Calculated properties

## magnesium mercury oxide (MgHgO2) in R-3m
an optimally tuned hybrid (PBE-based) results
tuned share of exact exchange at short range: 25.1 %
spread of the Wannier function that it's tuned on: 0.93 Å²

## copper mercury gallium selenide (CuHg2GaSe4) in I-42m
r²SCAN results
density: 6.93 g/cm³
energy above competing phases: 16 meV/atom
cohesive energy: 2.62 eV/atom